First-principles data

lanthanum nickel gold antimonide La2Ni4AuSb3 in P-4m2 | vdW-DF-C09 | density of states within about 0.4 eV of the Fermi level 0.614 states/eV per atom
Y-Pd-Ag-Al compound Y2Pd3AgAl4 in C222, In on the Pd site (In_Pd) (4-fold site), 1 in every 9 substituted | PBEsol | density of states within about 0.4 eV of the Fermi level 0.570 states/eV per atom
GaAl5P2As4 in C2 | PBEsol | density of states within about 0.4 eV of the Fermi level 0.385 states/eV per atom | shear modulus (Hill average) 35.85 GPa | Young's modulus (Hill average) 95.28 GPa | energy of mixing from Al3PAs2 and Ga3PAs2 in the Immm structure 6.366 meV/atom | Poisson's ratio (Hill average) 0.329 | longitudinal speed of sound in a polycrystal 5.597 km/s
La-Co-Al compound La2CoAl8 in P4/mmm, neutral antisite Al on the La sublattice (Al_La), 33-atom host supercell | r2SCAN+rVV10+SOC | density of states within about 0.4 eV of the Fermi level 0.377 states/eV per atom